[DFT (PBEsol)] Hf3Pt3Ge2C (space group I-4m2): formation enthalpy = -0.45 eV atom⁻¹
[TM] ordered Ti1.5Zr0.5CAs (space group P3m1) (remark: doubtful: it includes the strain energy of another functional's geometry): formation enthalpy = -1.00 eV atom⁻¹